Simulation summary

Sr₂NO₆H₃ (P6̄2m), (213̄1) slab | r2SCAN+rVV10 | surface energy σ: 0.74 J/m^2